DFT results

r2SCAN ΔSCF on r2SCAN+rVV10 geometries run on clean Rh(111), surface Rh atom (bonded to 9 Rh, and to O of the adsorbate; 0.1 Å above the adsorbate-free surface's top heavy atom; one of 6 alike) beside the adsorbed product of the step O2 → O* + O* (O2 dissociates at its O-O bond), 1.01 nm⁻² coverage (remark: the product may have lower forms) finished: core-level Rh 3d5/2 binding energy (from the Fermi level, calibrated to one measured line) = 307.16 eV, core-level Rh 3d5/2 binding-energy shift (relative to the substrate's own line) = -0.06 eV, initial-state part of the Rh 3d5/2 shift (relative to the substrate's own line) = -0.15 eV, final-state (screening) part of the Rh 3d5/2 shift (relative to the substrate's own line) = 0.09 eV